Relaxed structures from a DFT study of the aqueous cleavage of the Si-O bond of SiH(CH3)2-OSiH3 (a cluster model of a silylated oxide or low-k film) by HF with H3O⁺; 3 further explicit waters, its parts already together

They can include metastable forms and fragments. Learned potentials proposed many of the starting structures.

The reactants' complex (2 C, 1 F, 20 H, 5 O and 2 Si atoms, charge +1, singlet), relaxed in B3LYP-D4 in a continuum of water:
30
pbc="F F F"
C -2.285 -0.629 0.723
Si -1.176 0.674 1.438
C -0.57 1.887 0.174
O 0.182 -0.093 2.1
Si 0.696 -0.318 3.669
F 2.845 0.768 -1.108
O -0.776 -0.243 -2.753
O 1.783 -1.127 0.251
O 1.495 1.189 -3.012
O 0.371 -2.331 -1.422
H -1.76 -1.189 -0.068
H -2.614 -1.342 1.496
H -3.18 -0.165 0.277
H -1.835 1.365 2.579
H -0.016 1.364 -0.622
H -1.421 2.412 -0.29
H 0.097 2.637 0.627
H -0.328 -1.074 4.428
H 0.922 0.997 4.314
H 1.959 -1.085 3.599
H -0.31 -2.87 -0.99
H -1.441 0.199 -2.198
H -1.231 -0.449 -3.585
H 1.271 2.132 -3.074
H 1.189 -0.728 0.954
H 2.219 -0.37 -0.25
H 0.629 0.702 -2.936
H 2.231 0.973 -1.958
H -0.118 -1.631 -1.924
H 1.172 -1.652 -0.438

The products' complex (2 C, 1 F, 20 H, 5 O and 2 Si atoms, charge +1, singlet), relaxed in B3LYP-D4 in a continuum of water:
30
pbc="F F F"
C -0.652 -0.359 1.605
Si -1.898 -0.86 0.334
C -3.644 -0.911 0.943
O 0.799 1.675 -0.93
Si -0.453 2.682 -1.353
F -1.496 -2.4 -0.138
O 1.935 -0.522 -1.671
O 2.118 1.709 1.409
O 0.423 -2.532 -2.181
O 3.191 -0.701 0.545
H 0.372 -0.487 1.222
H -0.767 -0.962 2.52
H -0.789 0.702 1.871
H -1.776 -0.076 -0.917
H -3.962 0.104 1.233
H -3.734 -1.564 1.826
H -4.329 -1.276 0.161
H -0.996 2.152 -2.622
H -1.499 2.69 -0.302
H 0.043 4.067 -1.55
H 1.254 1.779 -0.051
H 1.313 -1.319 -1.848
H 1.389 0.314 -1.493
H 2.453 -0.685 -0.792
H 2.729 2.441 1.591
H 1.529 1.665 2.18
H -0.244 -2.661 -1.48
H 0.934 -3.356 -2.207
H 2.862 0.121 0.981
H 2.896 -1.431 1.112
